Computed values

cubic Bi$_{3}$In$_{5}$O$_{12}$ in No. 230
functional: hybrid DFT (HSE06)
calculated electronic band gap: 3.63 eV